First-principles data

| Compound | Space group | Case | Functional | Optical gap (first bright exciton, SOC-corrected) [eV] |
|---|---|---|---|---|
| SrZnO2 | Pnma | - | derived from HSE06, and from the Bethe-Salpeter equation (on r²SCAN's bands, from G0W0's gap), with any spin-orbit correction | 4.14 |
| Ge2TeO6 | P-31m | gap: G0W0 | derived from HSE06, and from the Bethe-Salpeter equation (on r²SCAN's bands, from G0W0's gap), with any spin-orbit correction | 3.02 |
| TaBi2YBa4O12 | P2/m | gap: G0W0 | derived from the Bethe-Salpeter equation (on r²SCAN's bands, from G0W0's gap), with any spin-orbit correction | 2.45 |
| WBa3N4 | I-43m | - | derived from HSE06, and from the Bethe-Salpeter equation (on r²SCAN's bands, from G0W0's gap), with any spin-orbit correction | 2.80 |